DFT results

Calculations on HfTiGe₂O₈ [Imm2] (-0.75% biaxial strain in the (001) plane) with PET-OMat-S (machine-learned potential) yield a strain energy E_s of 1.214 meV per atom and a mean in-plane stress (negative in compression) of -2.437 GPa. Calculations on RbMg₄Sb₃ [P4/mmm] (+1% uniaxial strain along [001], other dimensions held) with SevenNet-0 (machine-learned potential) yield a strain energy E_s of 0.212 meV per atom and a uniaxial stress σ (positive in tension) of 0.190 GPa. Calculations on Mg₃SnSi₂O₈ [C2/m] (-2% biaxial strain in the (100) plane) with SevenNet-0 (machine-learned potential) yield a strain energy E_s of 5.030 meV per atom and a mean in-plane stress (negative in compression) of -3.173 GPa. Calculations on NbAs (niobium arsenide) [I4₁md] (-2.25% uniaxial strain along [110], other dimensions held) with BEEF-vdW yield a strain energy E_s of 11.17 meV per atom and a uniaxial stress σ (positive in tension) of -8.947 GPa. Calculations on K2CeAg2S4 [C2/m] (-1.5% uniaxial strain along [001]) with PBEsol yield a strain energy E_s of 0.969 meV per atom and a uniaxial stress σ (positive in tension) of -0.714 GPa. With SevenNet-0+D3(BJ) (machine-learned potential), we obtain for GaAlSTeSe [P1] (-1% biaxial strain in the (100) plane) a strain energy E_s of 1.270 meV per atom and a mean in-plane stress (negative in compression) of -0.830 GPa. Calculations on CrCo3S4 [P-43m] (+2% biaxial strain in the (001) plane) with r²SCAN yield a strain energy E_s of 5.787 meV per atom and a mean in-plane stress (negative in compression) of 2.962 GPa. With PET-OMAD-S (machine-learned potential), we obtain for Ni3In2Se2 [R-3m] (+0.5% uniaxial strain along [1-100]) a strain energy E_s of 0.118 meV per atom and a uniaxial stress σ (positive in tension) of 0.449 GPa.